La3PuO6Cl3 in #4 | r2SCAN+U | shortest Pu–O bond length: 2.02 angstrom | shortest La–O bond length: 2.38 angstrom | shortest La–Cl bond length: 2.96 angstrom | shortest O–Cl bond length: 3.02 angstrom
AuAlSn in P4/nmm | r2SCAN | shortest Au–Al bond length: 2.61 angstrom | shortest Au–Sn bond length: 2.92 angstrom
MnSb2N4H8S4 in #15 | r2SCAN+rVV10 | shortest N–H bond length: 1.02 angstrom | shortest Mn–N bond length: 2.25 angstrom | shortest H–S bond length: 2.40 angstrom | shortest Sb–S bond length: 2.42 angstrom
La2Pt4GaSb3 in #115 | r2SCAN | shortest Pt–Ga bond length: 2.60 angstrom | shortest Pt–Sb bond length: 2.60 angstrom | shortest La–Sb bond length: 3.45 angstrom
Tl2CaMgBr6 in #148 | r2SCAN+rVV10 | shortest Mg–Br bond length: 2.65 angstrom | shortest Ca–Br bond length: 2.85 angstrom | shortest Tl–Br bond length: 3.29 angstrom
MnGa2WO8 in #65 | r2SCAN+U | shortest Mn–O bond length: 1.88 angstrom | shortest Ga–O bond length: 1.91 angstrom | shortest W–O bond length: 1.91 angstrom
Rb2ScIO6 in #166 | r2SCAN | shortest I–O bond length: 1.88 angstrom | shortest Sc–O bond length: 2.09 angstrom | shortest Rb–O bond length: 2.79 angstrom
NdCo12B6 in R-3m | r2SCAN | shortest Co–B bond length: 2.02 angstrom | shortest Nd–B bond length: 3.03 angstrom